At the r2SCAN+rVV10 level, Ag3TeSe4 in Cmmm shows a spectral width of the hyperbolic region of 0.00 eV, a chroma √(a*² + b*²) of 2, a CIELAB lightness of 85, an a* (CIE 1976 L*a*b*) of -2, a b* of 0.0 and a minimum ħω_p over polarizations of 4.24 eV.

According to HSE06, brizziite (NaO$_3$Sb) (temperature: 300) has a lattice thermal conductivity along the most conductive direction at 300 K from the Boltzmann transport equation with HSE06 of 12.28 W/(m K), an average lattice thermal conductivity without isotope scattering at 300 K from the Boltzmann transport equation using HSE06 of 9.22 W/(m K), a four-phonon scattering fraction for heat-carrying phonons at 300 K (BTE, HSE06) of 8.5 %, a κ-weighted median phonon MFP (HSE06, BTE, 300 K) of 42.9 nm, a BTE-calculated a-axis lattice thermal conductivity κ$_L$ at T = 300 K at the HSE06 level of 12.28 W/(m K) and a lattice thermal conductivity along the b axis at 300 K from the Boltzmann transport equation with HSE06 of 12.28 W/(m K).

According to r2SCAN, from the Fermi surface, NbTe$_5$ in Cmcm, No. 63 has a ⟨ħω_p⟩ of 3.32 eV.

At the r2SCAN+rVV10 level, the (211) facet of InSe$_4$Zn$_2$ in I$\bar{4}$, No. 82 shows a surface energy of 0.24 J m-2.

At the r2SCAN level, PbSSc$_2$ in R3m, No. 160 shows a crystal density of 6.40 g/cm³, a formation energy ΔE$_{cp}$ relative to the most competing phases of 50 meV atom⁻¹, an E$_{coh}$ of 4.76 eV/atom and an electronic DOS g(E$_F$) of 0.56 per eV per atom.

At the r2SCAN level, the (121) facet of ScSe$_3$Y in Pnma, No. 62 shows a VBM depth below vacuum of 5.93 eV.

According to PBEsol, the (100) facet of AlIn$_2$N$_3$ in Cmc2$_1$, No. 36 has a VBM depth below vacuum of 5.30 eV.

According to r2SCAN+U, MgO$_9$V$_3$ in C2/c, No. 15 has an E$_f$ of -2.26 eV/atom.

According to r2SCAN, SrCu5P2 in R-3m has a crystal density of 5.77 g/cm³, a formation energy ΔE$_{cp}$ relative to the most competing phases of 207 meV atom⁻¹, an E$_{coh}$ of 3.71 eV/atom and an electronic DOS g(E$_F$) of 0.43 per eV per atom.

According to Meep, on r2SCAN+rVV10, LiPSn in P6$_3$mc, No. 186 (gap: own, wavelength: 193, period: 100, width: 30, height: 150) has an ER of the wire-grid polarizer (WGP) at 193 nm of 14.1 dB and a transmission of the wire grid at 193 nm of 31 %.

At the r2SCAN level, C$_3$GaHf$_4$ in P6$_3$/mmc, No. 194 shows a B$_0$ of 184 GPa.

According to isotropic Eliashberg theory in r2SCAN, Zr2InC MAX phase in P63/mmc has an isotropic Eliashberg T$_c$ of 0.0 K.

According to r2SCAN, the (111) facet of GeSi$_3$Tb$_4$ in Pmm2, No. 25 has a surface energy of 1.15 J m-2.

According to PBEsol, AsSe$_2$Y$_3$ in Immm, No. 71 has an ω$_{log}$ of 15.5 meV, a clean-limit London penetration depth of 44 nm, a coherence length ξ of the defect-free superconductor of 4168 nm and a product λ⟨ω²⟩ of EPC constant and mean square phonon frequency of 113 meV².

According to r2SCAN, CoPZr in Pnma, No. 62 has a G of 124 GPa and a Young's modulus (Y) of 309 GPa.

According to r2SCAN, Pd$_5$Sr$_4$Zn$_3$ in P$\bar{6}$m2, No. 187 has a crystal density of 6.26 g/cm³, a formation energy ΔE$_{cp}$ relative to the most competing phases of 58 meV atom⁻¹, an E$_{coh}$ of 3.24 eV/atom and an electronic DOS g(E$_F$) of 0.43 per eV per atom.